Cs₄RbCuO₂Se [P4/mmm] | DSH | calculated widest gap near the Fermi level 3.961 eV | calculated gap between filled and empty levels 3.961 eV
RaSrBr₄ [R3̄m] | DFT (PBEsol) | calculated widest gap near the Fermi level 4.078 eV | calculated gap between filled and empty levels 4.078 eV
InGaAsSb [P222₁], neutral As vacancy, 32-atom cell | DFT (PBEsol) | calculated widest gap near the Fermi level 0.249 eV | calculated gap between filled and empty levels 0.000 eV
BaSrNCl [R3m], neutral O interstitial, 28-atom cell | hybrid DFT (HSE06) | calculated widest gap near the Fermi level 2.465 eV | calculated gap between filled and empty levels 2.465 eV
Mg₂Cd₃Se₂Te₃ [I4̄m2], Be replacing Mg, 1 in 6 | DFT (PBEsol) | calculated widest gap near the Fermi level 1.062 eV | calculated gap between filled and empty levels 1.062 eV
cubic perovskite strontium metasilicate, neutral F interstitial, 40-atom cell | hybrid DFT (HSE06) | calculated widest gap near the Fermi level 3.402 eV | calculated gap between filled and empty levels 3.402 eV | net spin moment of the cell 1 μB | largest spin moment on one atom 0.450 μB
weissbergite (thallium antimony disulfide) [P1̄], Te replacing S (site 4 of 4), 1 in 16 | RS-DDH | calculated widest gap near the Fermi level 1.290 eV | calculated gap between filled and empty levels 1.290 eV; vs lab value: undoped TlSbS2 (P-1): band gap = 1.54 eV (300 K, indirect, electroabsorption)
MgCd₇O₈ [P3m1], Cu replacing Cd (site 1 of 3), 7.14% Cu | hybrid DFT (HSE06) | calculated widest gap near the Fermi level 1.166 eV | calculated gap between filled and empty levels 1.166 eV | net spin moment of the cell 1 μB | largest spin moment on one atom 0.776 μB
BaAlSnH [P3m1], neutral Ba vacancy, 36-atom cell | DD-r²SCANH | calculated widest gap near the Fermi level 0.725 eV | largest spin moment on one atom 0.219 μB
HgZnSTe [P3m1], neutral Te vacancy (site 3 of 3), 36-atom cell | B1WC | calculated widest gap near the Fermi level 1.329 eV | calculated gap between filled and empty levels 1.329 eV
Zn₆S₅Te [C2] | DFT (PBEsol) | calculated widest gap near the Fermi level 1.606 eV | calculated gap between filled and empty levels 1.606 eV
InGa₄NAs₄ [Cm], neutral In-on-Ga antisite (site 1 of 4), 30-atom cell | B3PW91 | calculated widest gap near the Fermi level 0.502 eV | calculated gap between filled and empty levels 0.502 eV
In₈As₇Sb [I4̄2m] | hybrid DFT (HSE06) | calculated widest gap near the Fermi level 0.288 eV | calculated gap between filled and empty levels 0.288 eV
TaS2H [R3m] | HSE06+D3(BJ) | calculated widest gap near the Fermi level 2.728 eV | calculated gap between filled and empty levels 2.728 eV
ScTaO4 [P21], N substituting for O (site 4 of 4), 6.25% N | PBE0 (remark: doubtful) | calculated widest gap near the Fermi level 3.351 eV
CaMo₆Te₆ [P6̄], neutral Te vacancy (site 1 of 2), 26-atom cell | PBE0 | calculated widest gap near the Fermi level 1.014 eV | calculated gap between filled and empty levels 1.014 eV